TiNbCo6 (space group Fm-3m, cubic), vanadium substituting for Ti, 1/4 substitution; HSE06; D(E) averaged from about 0.4 eV below to about 0.4 eV above EF: 0.289 states/eV per atom
δ′-NbN (space group P63/mmc), As substituting for N, 1 in 18; r2SCAN+D3(BJ); D(E) averaged from about 0.4 eV below to about 0.4 eV above EF: 0.219 states/eV per atom
V2Cr3 (space group I4/mmm, tetragonal), neutral Cr vacancy defect (14-fold site), calculated in a cell of 25 atoms; SCAN; D(E) averaged from about 0.4 eV below to about 0.4 eV above EF: 0.873 states/eV per atom
Hf2Pt2Se5Te3 (space group Pm), neutral F interstitial, 24-atom cell; r2SCAN+D3(BJ); D(E) averaged from about 0.4 eV below to about 0.4 eV above EF: 0.202 states/eV per atom